Computed values

crystal & space group & system & theory & remark & formation energy [eV] \\
\hline
Ti6Sn2O & Fm-3m & neutral V_O, relative to the pure elements, supercell of 36 atoms & DFT (LDA) & doubtful: it includes the strain energy of another functional's geometry & 6.04 \\